| crystal | space group | system | functional | remark | WF [eV] |
|---|---|---|---|---|---|
| orthorhombic Rh-Pt-In compound RhPt3In(001) | No. 63 | 7.9 Å thick film | HSE12 | - | 4.96 |
| Sc4BBi2 | I4/mmm | (001) surface, 7.5 Å film | r²SCAN+SOC | - | 2.87 |
| tetragonal YFeB (yttrium iron boride) | No. 129 | (100) face, 3.5 Å thick film | mBEEF | doubtful | 4.06 |
| Sn2SiGe2 | C2/m | (010) surface, 7.6 Å film | r²SCAN+rVV10 | - | 4.48 |
| hexagonal Be-Hf compound Be2Hf(11-20) | No. 191 | 9.4 Å thick film | TM | - | 4.35 |
| trigonal As2SSc3(10-10) | No. 164 | 6.5 Å thick film | optPBE-vdW | - | 3.96 |
| hexagonal BaFe2H6 (barium iron hydride) | No. 191 | (10-11) face, 6.2 Å thick film | HISS | doubtful: this k-mesh is coarse for a metal | 3.20 |
| monoclinic Ta-W-Mo compound Ta3WMo(010) | No. 12 | 9.1 Å thick film | GGA-PBEsol | - | 4.77 |